DFT results

Crystal & Symmetry & System & Method & Result \\
\hline
γ-triphosphorus pentanitride & - & 4 GPa & r²SCAN & maximum first-shell bond length around nitrogen 1.735 Å; relative volume variation -2.940 % \\
tetragonal Cu1 Sc1 Ti1 & No. 129 & - & r2SCAN+SOC & atomic volume 17.4 A^3/atom \\